Calculated properties

formula; space group; system; functional; work function [eV]
β1-NiZn; P4/mmm; (110) surface, no spin; r2SCAN; 4.55
(112)-oriented CuSrLi surface; Pnma, orthorhombic; -; r2SCAN; 2.80
(101)-oriented Ru₂Ta surface; Pnma, orthorhombic; -; r2SCAN+rVV10; 4.49
Cd6In; P4/mmm; (111) surface; r2SCAN; 3.97
(301)-oriented MnMo₂B₂ surface; P4/mbm, tetragonal; -; r2SCAN; 4.39
(211)-oriented MoNb₂Ti₃ surface; P2₁/m, monoclinic; -; r2SCAN; 4.49
(011)-oriented PtPa₂ surface; Fmmm, orthorhombic; -; r2SCAN; 3.17
(010)-oriented Co₂Sc₃Ge₃ surface; Cmcm, orthorhombic; -; r2SCAN; 3.41
Hf5Sn3; P63/mcm; (10-10) surface; r2SCAN; 4.36
RuIr3O8; Immm; (211) surface; r2SCAN; 5.32
(101̄1)-oriented Ga₂Ac₂Te surface; R3̄m, rhombohedral; -; r2SCAN+D4; 2.53
(110)-oriented Fe₄Ge surface; I4/m, tetragonal; -; r2SCAN; 4.63
Cr3Rh7; C2/m; (111) surface; r2SCAN; 4.22
MnNi6As; P4/mmm; (201) surface; r2SCAN+rVV10; 4.85
(131)-oriented BiSc₄S₂ surface; Cmcm, orthorhombic; -; r2SCAN; 3.42
(101)-oriented Pd₃Hf₂P₃ surface; Pnma, orthorhombic; -; r2SCAN; 4.64
(100)-oriented AuSc₃O surface; I4/mcm, tetragonal; -; r2SCAN+rVV10; 2.75
Pt6AuZn5; Immm; (121) surface; r2SCAN; 4.92
(410)-oriented IrNiP surface; Pnma, orthorhombic; no spin; r2SCAN; 5.03
(130)-oriented GaZr₄N₂ surface; Cmcm, orthorhombic; -; r2SCAN; 3.60
(170)-oriented CoVB₃ surface; Cmcm, orthorhombic; no spin; r2SCAN; 4.87
(150)-oriented In₄PdCa surface; Cmcm, orthorhombic; -; r2SCAN; 3.90
(112̄0)-oriented Nb₂CaN₃ surface; P6₃/mcm, hexagonal; -; r2SCAN; 3.04
(210)-oriented Cu₂LiSi surface; Fm3̄m, cubic; -; r2SCAN; 3.94